First-principles data

| Compound | Space group | Functional | Theoretical bandgap energy [eV] |
|---|---|---|---|
| rhombohedral Sn₂BiNbO₆ | R3, no. 146 | HLE17 | 2.3 |
| orthorhombic TiNb₂Ge | Cmcm, no. 63 | HSE06 hybrid DFT | 0.0 |